Mg2Pb3S4Se (space group R-3m), (11-20) surface, 8.0-Å-thick slab
functional: HSE
avg. NN distance rNN: 2.571 Å
height difference between the highest and lowest nuclei in the film: 6.773 Å
shortest interatomic distance: 2.434 Å

Pd2AuCu2 (space group C2/m), (001) surface, 12.9-Å-thick slab
functional: r²SCAN
avg. NN distance rNN: 2.580 Å
height difference between the highest and lowest nuclei in the film: 11.78 Å
shortest interatomic distance: 2.542 Å

Ta5WMo6 (space group Immm), (001) surface, 20.3 Å film
functional: r²SCAN
avg. NN distance rNN: 2.742 Å
height difference between the highest and lowest nuclei in the film: 18.04 Å
shortest interatomic distance: 2.698 Å

BaOsF6 (space group R-3m), (11-20) surface, 11.3-Å-thick slab
functional: HSE
avg. NN distance rNN: 2.045 Å
height difference between the highest and lowest nuclei in the film: 10.26 Å
shortest interatomic distance: 1.906 Å

CsCo2S2 (space group I4/mmm), (101) surface, 7.1 Å film
functional: r²SCAN
avg. NN distance rNN: 2.493 Å
height difference between the highest and lowest nuclei in the film: 6.337 Å
shortest interatomic distance: 2.203 Å

BaAg2SiSe2Te2 (space group C2), (100) surface, 14.7-Å-thick slab
functional: HSE
avg. NN distance rNN: 2.578 Å
height difference between the highest and lowest nuclei in the film: 14.75 Å
shortest interatomic distance: 2.264 Å

Fe3CoNi6 (space group P21/m), (010) surface, 4.0-Å-thick slab
functional: r²SCAN
avg. NN distance rNN: 2.383 Å
height difference between the highest and lowest nuclei in the film: 2.068 Å
shortest interatomic distance: 2.359 Å

Rb2NaRuF6 (space group Fm-3m), (110) surface, 9.0-Å-thick slab
functional: r²SCAN
avg. NN distance rNN: 2.186 Å
height difference between the highest and lowest nuclei in the film: 8.571 Å
shortest interatomic distance: 1.939 Å

Tl4ZrTe4 (space group C2/m), (110) surface, 12.1-Å-thick slab
functional: HSE
avg. NN distance rNN: 2.971 Å
height difference between the highest and lowest nuclei in the film: 11.24 Å
shortest interatomic distance: 2.770 Å

Y3PdAg2 (space group P4/mmm), (110) surface, 7.5-Å-thick slab
functional: r²SCAN
avg. NN distance rNN: 2.984 Å
height difference between the highest and lowest nuclei in the film: 5.153 Å
shortest interatomic distance: 2.819 Å

Hf6Sn2Ge, (10-10)-oriented film, film thickness ~13 Å, plane indexed on the ordered lattice, Zn replacing the outermost Sn atoms
functional: GGA-PBEsol
avg. NN distance rNN: 2.769 Å
geometric thickness (center to center of the outermost atoms): 11.13 Å
substituent–host NN distance in the slab: 2.709 Å

Cs3ReO4 (space group I-42m), (100) surface, 13.4 Å film
functional: r²SCAN
avg. NN distance rNN: 2.249 Å
height difference between the highest and lowest nuclei in the film: 12.22 Å
shortest interatomic distance: 1.800 Å

Cs2ZrCl4Br2 (space group C2/m), (110) surface, 12.7 Å film
functional: HSE
avg. NN distance rNN: 2.754 Å
height difference between the highest and lowest nuclei in the film: 10.52 Å
shortest interatomic distance: 2.441 Å

Hf6In2S (space group Fm-3m), (111) surface, 15.8-Å-thick slab
functional: r²SCAN
avg. NN distance rNN: 2.631 Å
height difference between the highest and lowest nuclei in the film: 13.41 Å
shortest interatomic distance: 2.432 Å

PbZnSeTe (space group P3m1), two-dimensional (2D) nanosheet, number of layers: 3
functional: HSE06+D3
avg. NN distance rNN: 2.682 Å
geometric thickness (center to center of the outermost atoms): 21.87 Å
average layer spacing d_avg: 8.418 Å

MgSc2Ni (space group P4/mmm), (110) surface, 6.8-Å-thick slab
functional: r²SCAN
avg. NN distance rNN: 2.749 Å
height difference between the highest and lowest nuclei in the film: 4.531 Å
shortest interatomic distance: 2.501 Å

BaPdCuGa2 (space group P4/nmm), (110) surface, 6.5 Å film
functional: r²SCAN
avg. NN distance rNN: 2.654 Å
height difference between the highest and lowest nuclei in the film: 4.667 Å
shortest interatomic distance: 2.447 Å

InBNP (space group Cm), (010) surface, 6.0-Å-thick slab
functional: r²SCAN
avg. NN distance rNN: 1.725 Å
height difference between the highest and lowest nuclei in the film: 5.679 Å
shortest interatomic distance: 1.313 Å

AgCu3 (space group P4/mmm), (110) surface, 3.8-Å-thick slab
functional: r²SCAN
avg. NN distance rNN: 2.452 Å
height difference between the highest and lowest nuclei in the film: 2.095 Å
shortest interatomic distance: 2.371 Å

Pd2AuAgSn4 (space group P-3m1), (10-10) surface, 10.8-Å-thick slab
functional: r²SCAN
avg. NN distance rNN: 2.721 Å
height difference between the highest and lowest nuclei in the film: 9.399 Å
shortest interatomic distance: 2.667 Å

Ni2ZnAl2 (space group P-3m1), (0001) surface, 14.6-Å-thick slab
functional: r²SCAN
avg. NN distance rNN: 2.412 Å
height difference between the highest and lowest nuclei in the film: 12.94 Å
shortest interatomic distance: 2.386 Å

ordered Hf0.5Ti1.5Pd (space group P4mm), (110) surface, 8.8-Å-thick slab
functional: r²SCAN
avg. NN distance rNN: 2.666 Å
height difference between the highest and lowest nuclei in the film: 6.691 Å
shortest interatomic distance: 2.601 Å

Y3C2 (space group P-3m1), (11-20) surface, 5.4 Å film
functional: r²SCAN
avg. NN distance rNN: 2.311 Å
height difference between the highest and lowest nuclei in the film: 3.544 Å
shortest interatomic distance: 2.237 Å

Sc2AsS (space group R-3m), (10-10) surface, 10.8-Å-thick slab
functional: r²SCAN
avg. NN distance rNN: 2.574 Å
height difference between the highest and lowest nuclei in the film: 10.11 Å
shortest interatomic distance: 2.470 Å

SrMg3La2 (space group P4/mmm), (110) surface, 11.3 Å film
functional: r²SCAN
avg. NN distance rNN: 3.380 Å
height difference between the highest and lowest nuclei in the film: 9.186 Å
shortest interatomic distance: 3.305 Å

Zn2HfO4 (space group Pbam), (010) surface, 14.4 Å film
functional: r²SCAN
avg. NN distance rNN: 1.946 Å
height difference between the highest and lowest nuclei in the film: 12.35 Å
shortest interatomic distance: 1.872 Å

YPt2In, (010)-oriented film, film thickness ~9 Å, plane indexed on the ordered lattice, Al replacing the outermost In atoms
functional: GGA-PBEsol
avg. NN distance rNN: 2.607 Å
geometric thickness (center to center of the outermost atoms): 6.866 Å
substituent–host NN distance in the slab: 2.450 Å

BaGa4 (space group I4/mmm), (100) surface, 11.3-Å-thick slab
functional: r²SCAN
avg. NN distance rNN: 2.803 Å
height difference between the highest and lowest nuclei in the film: 9.335 Å
shortest interatomic distance: 2.610 Å

Zr3IrNi2Zn3 (space group P-62m), (10-10) surface, 12.2-Å-thick slab
functional: r²SCAN
avg. NN distance rNN: 2.561 Å
height difference between the highest and lowest nuclei in the film: 10.53 Å
shortest interatomic distance: 2.478 Å

Ni2Zn2Ge (space group P-3m1), (10-10) surface, 3.4-Å-thick slab
functional: r²SCAN
avg. NN distance rNN: 2.343 Å
height difference between the highest and lowest nuclei in the film: 2.344 Å
shortest interatomic distance: 2.309 Å

Mg2Pd3Zn (space group P4/mmm), (110) surface, 8.4-Å-thick slab
functional: r²SCAN
avg. NN distance rNN: 2.643 Å
height difference between the highest and lowest nuclei in the film: 6.679 Å
shortest interatomic distance: 2.562 Å

CsSnFBr2 (space group P21/m), (010) surface, 6.6-Å-thick slab
functional: HSE
avg. NN distance rNN: 2.571 Å
height difference between the highest and lowest nuclei in the film: 6.274 Å
shortest interatomic distance: 2.014 Å